Calculated properties

[SevenNet-l3i5 (machine-learned potential)] GaBP2 (P-4m2): C44 = 66.81 GPa, VRH Poisson's ratio = 0.315, Vickers hardness (empirical model) = 8.646 GPa, speed of sound (longitudinal, polycrystalline) = 7.348 km s⁻¹, polycrystalline transverse sound velocity = 3.817 km s⁻¹, Debye temperature from elastic constants = 515.1 K
[DFT-r2SCAN] ZrScN2 (Pmmn, #59), 2/2 superlattice: K0 = 238 GPa